Calculated properties

Calculations on a CaAuAl4Ge2(10-11) slab in No. 166 (Ca termination above Al) with r²SCAN yield a work function of 3.20 eV. With r²SCAN, we obtain for a Na2In(001) slab in No. 20 (Na termination above Na and In) a work function of 2.72 eV. With r²SCAN, we obtain for an Y6Mg5Zn(010) slab in No. 65 (2 Mg termination above 2 Y) a work function of 3.74 eV. Calculations on the (100) surface of Ba2MgIn7 in P-4m2 (ending in BaIn4 over BaMgIn3) with r²SCAN yield a work function of 3.72 eV. With r²SCAN, we obtain for a V4GeC2As(10-11) slab in No. 187 (V termination above C) a work function of 3.59 eV. With r²SCAN, we obtain for a MnSn(10-10) slab in No. 191 (Sn termination above 2 Mn) a work function of 4.08 eV. Calculations on an YMgAl(0001) slab in No. 189 (Mg3Al2 termination above Y3Al) with r²SCAN yield a work function of 3.74 eV. Calculations on the (100) surface of Ti2Ga3 in P4/m (ending in Ga over Ti) with r²SCAN yield a work function of 4.33 eV. Calculations on a Ti3Sn(110) slab in No. 221 (TiSn termination above 2 Ti) with r²SCAN yield a work function of 4.02 eV. Calculations on a Pd5GaAs(100) slab in No. 123 (Pd2Ga termination above Pd3As) with r²SCAN yield a work function of 4.32 eV. Calculations on a RuIrO4(100) slab in No. 65 (O termination above RuIrO2) with r²SCAN yield a work function of 5.98 eV. Calculations on the (001) surface of W2MoCoB3 in Cmcm (ending in MoB over WB) with r²SCAN yield a work function of 4.00 eV.